First-principles data

With AM05, we obtain for PdPtGe2S8 in C2/m (remark: doubtful: it includes the strain energy of another functional's geometry) an energy of mixing from PdGeS4 and PtGeS4 in the P2/m structure of 0.023 meV/atom.